Simulation summary

rhombohedral Au₈PtBa₃ in No. 166 by r2SCAN+SOC (remark: doubtful: it includes the strain energy of another functional's geometry) → E_form -0.57 eV/atom
orthorhombic AlAuPt in No. 67, (2+2) SL by HSE06 hybrid DFT → elastic-constant Debye temperature TD 192.9 K
trigonal ordered Sr₀.₅Ca₀.₅AuBi in No. 156, (1+1) SL by SevenNet-0 (machine-learned potential) → modulus of rigidity (Hill average) 12.38 GPa, polycrystalline Young's modulus (Hill) 33.62 GPa, ω_max(Γ) of the simulation cell 121.5 cm⁻¹, νH 0.358, longitudinal acoustic velocity (polycrystalline average) 2.472 km s⁻¹, isotropic aggregate VS 1.164 km s⁻¹
hexagonal Ag₂B in No. 194 by AM05 → mean density of states in a window of roughly ±0.4 eV centred on EF 0.345 states/eV per atom